First-principles data

| formula | space group | theory | result |
|---|---|---|---|
| Nb₂Ni | No. 140 | DFT-HSE06 | near-Fermi-level density of states (DOS, window half-width ≈ 0.2 eV) 0.859 states/eV per atom; modulus of rigidity (Hill average) 58.44 GPa; VRH Young's modulus 160.4 GPa; second-order elastic constant C11 294.4 GPa; second-order elastic constant C12 194.3 GPa; second-order elastic constant C13 140.6 GPa |
| NaYO₂ (sodium yttrium oxide) | No. 194 | DFT-HSE06 | calculated band-gap energy 5.52 eV |